DFT results

The (1 1 0) surface of MgCd₄O₅ (I4/mmm) (film 9.3 angstroms in thickness) was studied in HSE06 hybrid DFT, where its ionization potential equals 5.26 eV.
Within HSE06 hybrid DFT, the (11-20) surface of Cu₂FeAlO₄ (P-3m1) (film 4.2 angstroms in thickness) (remark: doubtful: the result may owe much to the strain of another method's geometry) is found to have an ionization potential of 5.27 eV.
Within DFT-LDA, the (1 0 0) surface of CsSbF₄ (C2) (film 3.8 angstroms in thickness) is found to have an ionization potential of 7.07 eV.
The (0 1 0) surface of CuHgInTe₃ (Cm) (film 6.7 angstroms in thickness) was studied in HSE06 hybrid DFT, where its ionization potential equals 5.26 eV.